Calculated properties

missing O atom with F added, near the boundary of amorphous HfO2 on amorphous In3GaZn2O8, distance from interface 1 into the amorphous In3GaZn2O8: 6.4 Å by r2SCAN (remark: one site in one model; a lower structure may be missing; not checked against measurements) => Eb (positive if bound) vs. interstitial F 5.4 Å into amorphous In3GaZn2O8, EF at the valence band maximum of amorphous In3GaZn2O8 0.79 eV, binding energy of F relative to interstitial F at 5.4 Å into the amorphous In3GaZn2O8, positive for bound, EF at the a-In3GaZn2O8 midgap 1.59 eV, binding energy (positive if bound) relative to interstitial F 5.4 Å into the amorphous In3GaZn2O8, Fermi level at the CBM of amorphous In3GaZn2O8 1.59 eV
Al3YN4 in Cm, Y-site Ge (Ge_{Y}), alloy with ordered site occupancies by r2SCAN with HSE06 band edges + a hydrogenic model with r2SCAN's band mass (remark: the host's gap may be too narrow; this method missed its lab check) => ε(+/0) − Ev 3.67 eV, Ec − ε(+/0) 0.04 eV
otherwise H-terminated Si(110), reaction SiH2Cl2(g) → SiHCl2* + H* (dissociative adsorption; SiHCl2 goes to the Ge atom and H to the Si atom) at two bonded surface atoms (bare Si and bare Ge), periodic surface cell, 1.25 nm² by transition-state theory on HSE06-D3(BJ)//r2SCAN+rVV10 with a ωB97M-V cluster correction (remark: r2SCAN+rVV10 missed its lab check on barriers) => log10 of the number of barrier crossings per second per free site from the gas at 1 Torr, 400 °C 0.1, log10 of the number of barrier crossings per second per free site from the gas at 1 Torr, 600 °C 0.3, log10 of the number of barrier crossings per second per free site from the gas at 1 Torr, 800 °C 0.5, log10 of the number of barrier crossings per second per free site from the gas at 1 Torr, 1000 °C 0.7, log k (base 10, s⁻¹) referenced to the adsorbed state, T = 400 °C 7.7, log k (base 10, s⁻¹) referenced to the adsorbed state, T = 600 °C 8.6
dried amorphous SiO2, with strained, exposed Si and 1.4 free OH per nm², F atom (bonded to Si of the surface) of reacted XeF2 (split into FXe (on O) and F (on Si)), coverage 0.69 per nm² by PBEsol ΔSCF on r2SCAN+rVV10 geometries (remark: not checked against measurements; one small patch, and a learned potential made the glass; the surface is metastable, as it has a lower form; other products may be lower) => chemical shift ΔEb of the fluorine 1s binding energy relative to fluorine bonded to xenon in XeF2 vapour 1.28 eV
an adlayer of C2H5 on Al-terminated γ-TiAl(110), 1.37 nm² cell by rev-vdW-DF2 (remark: the surface itself rearranges) => surface work function at 2.2 adsorbates/nm² 4.13 eV, average net Bader charge on each adsorbate at 2.2 nm^-2 -0.80 e, surface work function at 2.9 adsorbates/nm² 4.21 eV, average net Bader charge on each adsorbate at 2.9 nm^-2 -0.77 e, surface work function at 3.7 adsorbates/nm² 4.27 eV, average net Bader charge on each adsorbate at 3.7 nm^-2 -0.76 e
gas-phase ion-pair formation e⁻ + HfCl3(NMe2) → HfCl3⁺ + NMe2⁻ + e⁻ by CCSD(T)//ωB97X-D3(BJ) (remark: not checked against measurements) => reaction threshold energy from thermochemistry at 0 K 11.57 eV
LiF in Fm-3m, (110) cleavage, interlayer spacing 1.41 Å at the cut, mixed Li/F termination on both faces by r2SCAN => cohesive stress at a rigid separation of 1.05 Å 11.2 GPa, cohesive stress at a rigid separation of 1.4 Å 7.26 GPa, cohesive stress at a rigid separation of 1.9 Å 3.85 GPa, cohesive stress at a rigid separation of 2.6 Å 1.09 GPa, cohesive stress at a rigid separation of 3.6 Å 0.48 GPa
(Sc, Mo)-codoped t-ZrO2 (P42/nmc) with dopants on 6.25% and 3.12% of cation sites, respectively, zero stress, one Zr29Sc2MoO64 special quasirandom structure (SQS) by r2SCAN (remark: not checked against measurements) => smallest pseudocubic lattice constant 5.091 Å, intermediate axis length of the pseudocubic unit cell 5.092 Å, long-axis lattice parameter of the pseudocubic cell 5.218 Å
cyclo[CH2CH2CH2CH2CH] adsorbed on Mo/N-terminated β-Mo2N(001) by rev-vdW-DF2 => minimum adsorbate–surface C–Mo distance 2.24 Å, minimum adsorbate–surface H–Mo distance 2.06 Å, maximum C–C bond distance in the adsorbate 1.55 Å, intramolecular C–H bond length of the adsorbed species 1.14 Å
amorphous In-Ga-O with In:Ga = 1:1, Ga atom (bonded to 5 O; 3.24 Å from the defect) at an O vacancy holding one H (charge -1; as H on metal; the missing O was bonded to 3 In and 1 Ga; nearest metals In at 2.0 Å, Ga at 2.1 Å, In at 2.2 Å, In at 2.4 Å and Ga at 3.2 Å) by HSE06 on r2SCAN geometries (remark: such values missed their lab check; a learned potential made the glass; it may ionize in a larger cell; metals trap two of the electrons, and in HSE06 such forms are almost never as stable as charge +1) => ⁷¹Ga NMR quadrupolar coupling parameter C_Q -13.8 MHz
w-AlN:Y with Y at 25% of cation sites, filling adjacent (0001) cation layers successively, relaxed lattice, Al36Y12N48 simulation cell by HSE06 (remark: not checked against measurements) => cell length a 3.251 Å, c-axis length 5.287 Å
W_3 adsorbed on pristine β-Si3N4(0001), most stable configuration found, no reaction with the surface by r2SCAN+rVV10 (remark: this method missed its lab check; an atom lies within the surface; rests on an intact structure that is metastable against reacting with the surface; the surface is metastable, as it has a lower form) => detachment energy of one atom to an isolated adatom 0.39 eV
InGaZnO4 (amorphous), In atom (bonded to 5 O at 2.07 to 2.21 Å), defect-free quenched configuration #1 by r2SCAN with semicore states (remark: such values missed their lab check, which had only other elements; a learned potential made the glass; the sign means little, as η is near 1) => ¹¹⁵In NQCC (C_Q) 192 MHz
10-cation-layer free-standing (0001) slab of hexagonal wurtzite GaN (P63mc), 2×2 periodicity, ion pairs adsorbed at 3 per 35 Å², OH⁻ on the positive side and H⁺ on the negative side by one-shot HSE06 on r2SCAN+rVV10 orbitals and geometries (remark: this method missed its lab check; sensitive to the arrangement of H; the k-mesh can miss a band edge) => ionisation potential from the bulk valence band maximum at the positively polarised face 7.72 eV, E_vac − E_VBM(bulk) at the negative polar surface 4.64 eV
CH3NH2(a) → CH2NH2(a) + H(a) on the Cu(111) facet by rev-vdW-DF2 => r(C···H) of the scissile bond in the transition structure 2.12 Å, magnitude of the imaginary frequency at the transition state in the rigid-slab approximation 91 cm-1, Q_ads^TS (Bader, net) 0.13 e, ZPE correction to Ea,fwd -0.21 eV
4H-SiC in P63mc, Mn on Si's site, on the hexagonal site of Si, net spin 2 μB at charge +1 and 3 μB at charge 0 by r2SCAN => ΔQ (+1/0) 0.73 amu^½ Å, largest shift in atomic position between the relaxed +1 and 0 charge states 0.10 Å